DFT results

According to DFT (PBEsol), InGeO3 (P-31m) has a compression modulus of 108 GPa.

At the DFT (r2SCAN) level, FePt2 (C2/m) shows an electronic DOS in a window of about ±0.4 eV centered on the Fermi energy of 0.636 states/eV per atom, a spin polarization near EF of -37.92 %, a frequency of the highest optical mode at Γ in the computed cell of 266.0 cm-1 and a largest atomic spin magnetic moment of 3.343 Bohr magnetons.

According to AM05, TiSi3C4 (R3m) (at 4 GPa) has a theoretical band gap of 1.12 eV.

At the DFT (PBEsol) level, KBrCl2 (R-3m) shows a ΔE_mix vs. R-3m KBr3 and R-3m KCl3 of -74.66 meV atom⁻¹.

According to HSE03+SOC, VNi2Al3 (P4/mmm) has a theoretical band gap of 0.00 eV.

According to DFT-LDA, Sc3Ga (I4/mmm) has an electronic DOS in a window of about ±0.2 eV centered on the Fermi energy of 1.210 states/eV per atom and a mean magnitude of the group velocity on the Fermi surface of 1.948 10⁵ m/s.

According to DFT (PBEsol), BiNbO4 (I41/amd) has an εs of 88.0. In experiments on BiNbO4 (Pnna), the static permittivity is 41 (ceramic, sintered at 920 C with ZnO-B2O3 aid, microwave frequency).

At the DFT (r2SCAN) level, Fr2CuCl5 (P4/mmm) shows an E_f of -1.42 eV atom⁻¹.

At the SevenNet-l3i5 (machine-learned potential) level, YCo2SiSb (I4mm) shows an average volume per atom of 16.7 A^3/atom.

At the HSE03 level, La2PdTe (R-3m) shows a compression modulus of 56 GPa.

At the mBEEF level, SrCa2As2 (P-3m1) (+2.4% biaxial strain in the (0001) plane, other dimensions held) shows a total energy per atom referenced to zero strain of 10.35 meV atom⁻¹ and a mean in-plane stress (negative in compression) of 2.111 GPa.

According to DFT (r2SCAN), Rb2LiIrCl6 (I4/m) (remark: doubtful) has a lowest optical-branch frequency at the BZ center (negative for an imaginary mode) of 27.57 cm-1, a direction-averaged optical dielectric constant of 3.209 and a n∞ (orientational average) of 1.792.